Computed values

According to DD-r2SCANH, a neutral lithium vacancy defect (4-fold site) in TiLi2Cs2O4 (space group P-1) (calculated in a cell of 36 atoms) has a calculated widest gap near the Fermi level of 4.779 eV, a calculated gap between filled and empty levels of 2.050 eV, a net spin moment of the cell of 1 μB and a largest spin moment on one atom of 0.678 μB.
According to DD-r2SCANH, the neutral lithium self-interstitial in LiRbTeCl6 (space group P312) (calculated in a cell of 27 atoms) has a calculated widest gap near the Fermi level of 2.536 eV, a net spin moment of the cell of 1 μB and a largest spin moment on one atom of 0.185 μB.
According to TASK, a neutral carbon vacancy defect in β-RbCO2 (calculated in a cell of 32 atoms) has a calculated widest gap near the Fermi level of 2.832 eV and a calculated gap between filled and empty levels of 2.832 eV.
At the hybrid DFT (HSE06) level, a selenium-for-polonium substitution in rock-salt SrPo (site fraction 1/16) shows a calculated widest gap near the Fermi level of 2.261 eV and a calculated gap between filled and empty levels of 2.261 eV.
At the SCAN level, ScSbTe3 (space group Pnma) shows a calculated widest gap near the Fermi level of 0.754 eV and a calculated gap between filled and empty levels of 0.754 eV.
At the WC level, a neutral tin-on-germanium antisite defect in ordered Sn0.5Ge0.5Te (space group Fdd2) (calculated in a cell of 32 atoms) shows a calculated widest gap near the Fermi level of 0.255 eV and a calculated gap between filled and empty levels of 0.255 eV.
At the DFT (r2SCAN) level, a silicon-for-boron substitution in a sheet of UB2O6 (site fraction 1/6) (remark: doubtful: the cell isn't fully relaxed) shows a calculated widest gap near the Fermi level of 2.586 eV and a calculated gap between filled and empty levels of 0.000 eV.
According to hybrid DFT (HSE06), a selenium-for-sulfur substitution (site 1 of 3) in BaSbGaS4 (space group P21/m) (site fraction 1/16) has a calculated widest gap near the Fermi level of 2.748 eV and a calculated gap between filled and empty levels of 2.748 eV.